crystal; symmetry; case; functional; remark; (V − V_0)/V_0 [%]
In6GaP2Sb5; R3m; at 3 GPa; DFT-r2SCAN; -; -5.329
CoCuIn; I4mm; at 4 GPa; DFT-r2SCAN; -; -2.520
Ti3Nb2V2N7; R3m; at 5 GPa; DFT-r2SCAN; -; -1.551
WFe3Ni4; I4/mmm; P = 2 GPa; DFT-PBEsol; -; -0.845
Sc3In3SnSe8; R-3m; at 4 GPa; DFT-r2SCAN; -; -9.058
VPt2S6; P-3m1; P = 2 GPa; rev-vdW-DF2; -; -4.488
Co6TiSi4; P-6m2; P = 4 GPa; DFT-r2SCAN; -; -1.670
Mg2ScPd9; R-3m; P = 8 GPa; DFT-r2SCAN; -; -4.878
Ge2Si5C; P3m1; at 12 GPa; DFT-r2SCAN; -; -9.606
BaSrO4; C2/m; P = 16 GPa; DFT-PBEsol; -; -15.60
ZrPt6Cu; P4/mmm; P = 4 GPa; DFT-r2SCAN; -; -1.583
CoPd2PtTe6; R-3; P = 2 GPa; DFT-r2SCAN; -; -2.554
Mn2Fe3Al4; P-3m1; at 12 GPa; DFT-PBEsol; -; -6.051
tetragonal Bi4Ti3O12; -; P = 2.5 GPa; DFT-r2SCAN; -; -1.726
La2Ir3RhGe4; P-4m2; P = 20 GPa; DFT-r2SCAN; -; -9.559
Al2SSe2; I41md; P = 1 GPa; DFT-HSE06; -; -3.231
Bi2Si3O9; P63/m; P = 2 GPa; DFT-r2SCAN; -; -2.899
C5H6O2; P21/c; at 1.5 GPa; r2SCAN+D3(BJ); doubtful: two programs disagree under rVV10; -8.722
Ir2Co7Ni; P3m1; P = 20 GPa; DFT-PBEsol; -; -6.736
Sc2CuInO5; P3m1; P = 6 GPa; DFT-r2SCAN; -; -7.424
C4F6; R-3m; P = 3 GPa; HSE06+D3; -; -17.16
KScRu2O6; P4/mmm; P = 6 GPa; DFT-r2SCAN; -; -2.818
VPd6In; P4/mmm; P = 5 GPa; DFT-r2SCAN; -; -2.676
Zr6CrAs2; P-62m; P = 5 GPa; DFT-r2SCAN; -; -3.651
Rh8Co; I4/mmm; P = 2 GPa; DFT-PBEsol; doubtful: the cells may be in different spin or electronic states, so their differences needn't come from the stated change; -0.245
PbMgSSe; R3m; P = 2 GPa; DFT-r2SCAN; -; -2.973
SnGe12Si; R3m; at 6 GPa; DFT-r2SCAN; -; -7.066
Ga7P2Bi2Sb3; R3m; P = 2 GPa; DFT-r2SCAN; -; -3.286
C17H13F3O5S; P-1; P = 0.5 GPa; rVV10; -; -3.442
Ca2Rh3Pt; R-3m; P = 7.5 GPa; DFT-r2SCAN; -; -4.644
Zr3TiAs4; P3m1; P = 2.5 GPa; DFT-r2SCAN; -; -1.915
CaAg2S2; P-3m1; P = 10 GPa; DFT-HSE06; -; -11.47